Formula  Space group  System  Method  Remark  Result
rhombohedral Cu2CrCl6  R3  -  r2SCAN+D3(BJ)  -  DOS within ~0.2 eV of EF 0.891 states/eV per atom; largest atomic spin magnetic moment 2.941 Bohr magnetons
rhombohedral Ge2SiC  R-3m  pressure: 1 GPa  rev-vdW-DF2  -  DOS within ~0.2 eV of EF 0.237 states/eV per atom
cubic K2OsBr6  Fm-3m  +2% axial strain along [111] at fixed cross-section  r2SCAN  -  DOS within ~0.2 eV of EF 0.599 states/eV per atom; spin polarization ratio near the Fermi energy -100 %; largest atomic spin magnetic moment 1.523 Bohr magnetons; strain energy per atom 0.983 meV atom⁻¹; uniaxial stress (tension positive) 0.525 GPa
A15 V3Ir  Pm-3n  -  PBEsol  doubtful  DOS within ~0.2 eV of EF 0.726 states/eV per atom
tetragonal V4Mo3Mn  P4/mmm  -  PBEsol  -  DOS within ~0.2 eV of EF 0.596 states/eV per atom
tetragonal Y2BiO2  I4/mmm  +2.4% [100] uniaxial strain  SCAN  -  DOS within ~0.2 eV of EF 0.117 states/eV per atom
cubic Sr2Au6In  Fm-3m  pressure: 1 GPa  r2SCAN  doubtful  DOS within ~0.2 eV of EF 0.224 states/eV per atom
tetragonal Mg2Sc2Ta  I4/mmm  -  OFR2  -  DOS within ~0.2 eV of EF 0.978 states/eV per atom
tetragonal FeCo2Pd  P4/mmm  -  PBEsol  -  DOS within ~0.2 eV of EF 0.918 states/eV per atom; average vF 3.423 10⁵ m/s; spin polarization ratio near the Fermi energy -65.31 %; largest atomic spin magnetic moment 2.764 Bohr magnetons; magneto-crystalline anisotropy energy per atom (positive values indicate an easy axis) -0.025 meV atom⁻¹; Ku -0.346 MJ/m³
Sr2CaRuO6  I4/m  -2.4% biaxial strain in the (001) plane  PBEsol  -  DOS within ~0.2 eV of EF 0.343 states/eV per atom; spin polarization ratio near the Fermi energy 81.15 %; largest atomic spin magnetic moment 1.241 Bohr magnetons; strain energy per atom 10.57 meV atom⁻¹; average in-plane normal stress (+ tensile, − compressive) -5.317 GPa
trigonal Hf2VS5Te  P3m1  -  r2SCAN+rVV10  -  DOS within ~0.2 eV of EF 0.336 states/eV per atom; spin polarization ratio near the Fermi energy 78.60 %; largest atomic spin magnetic moment 1.418 Bohr magnetons
hexagonal MnSiN2  P63/mmc  in the unit cell of MnCN2  HISS  -  DOS within ~0.2 eV of EF 0.147 states/eV per atom; largest atomic spin magnetic moment 4.233 Bohr magnetons
Cr3C2  Cmcm  +2.4% uniaxial strain along [010], other dimensions held  optB86b-vdW  -  DOS within ~0.2 eV of EF 0.751 states/eV per atom
orthorhombic SnGe2C2  Imm2  -  PBEsol  -  DOS within ~0.2 eV of EF 0.233 states/eV per atom
monoclinic SrZrFe4Ge4  C2/m  FM  SCAN  -  DOS within ~0.2 eV of EF 0.501 states/eV per atom; spin polarization ratio near the Fermi energy -13.73 %; largest atomic spin magnetic moment 2.472 Bohr magnetons
CePtPO  P4/nmm  at 4 GPa  revTPSS  -  DOS within ~0.2 eV of EF 1.221 states/eV per atom